Simulation summary

* Rh2Te2BrCl (Cm): HSE theoretical band gap 1.50 eV
* cubic BaFeO3 (Pm-3m): HSE theoretical band gap 0.00 eV
* NbNpO4 (#15): HSE theoretical band gap 1.74 eV
* NpAg3Br8 (#166): HSE theoretical band gap 0.00 eV
* Fe5Na3O9 (#15): HSE theoretical band gap 3.65 eV
* Ba2SrRuO6 (Fm-3m): HSE theoretical band gap 1.01 eV
* CoTi3V2(PO4)6 (P1): HSE theoretical band gap 1.72 eV
* InMg2Sr (#63): r²SCAN theoretical band gap 0.00 eV
* M-type hexaferrite SrFe12O19: HSE theoretical band gap 2.65 eV; vs experiment: smallest direct gap 1.7 eV
* BaAl2Sb2 (R-3m): HSE theoretical band gap 0.08 eV
* Rb4CsI5 (#166): r2SCAN+rVV10 theoretical band gap 4.41 eV
* C10H4Cl8N2Zn (#102): HSE theoretical band gap 4.39 eV
* copper(I) bromide-IV: HSE theoretical band gap 2.52 eV; vs experiment: CuBr (zincblende, F-43m): band gap 3.1 eV (low-temperature data where available)
* Nb2Si (I4/mcm): r²SCAN theoretical band gap 0.00 eV
* HgTl2Cl2F2 (#139): HSE theoretical band gap 2.98 eV
* In8SrLi4 (#139): r²SCAN theoretical band gap 0.00 eV
* AgB4O6F (C2): GW (G0W0@r2SCAN) theoretical band gap 6.97 eV
* WTlCsBr6 (#163): r2SCAN+U+rVV10 theoretical band gap 1.25 eV
* FrRbBr2 (R-3m): r2SCAN+rVV10 theoretical band gap 4.54 eV
* RhK3O3 (#2): HSE theoretical band gap 2.60 eV
* KCrUO6 (P21/c): HSE theoretical band gap 3.50 eV
* IrLaBa2 (#160): r²SCAN theoretical band gap 0.00 eV
* GaAu7Ge2 (#65): HSE theoretical band gap 0.00 eV
* NaYCoWO6 (P21): r2SCAN+U theoretical band gap 2.91 eV
* C9H9Br3N2O3 (#2): HSE theoretical band gap 4.27 eV
* IrHBr4 (#15): HSE theoretical band gap 3.02 eV
* barium tetrachloroaluminate (BaAl2Cl8) (#13): HSE theoretical band gap 6.94 eV
* AcLaK2O4 (#10): HSE theoretical band gap 4.80 eV
* La2CrN3 (Immm): HSE theoretical band gap 0.00 eV
* LaPd9Au3 (C2/m): HSE theoretical band gap 0.00 eV
* AgGa2O6P (#15): HSE theoretical band gap 3.94 eV
* C12H18CuN4O4 (#4): HSE theoretical band gap 3.36 eV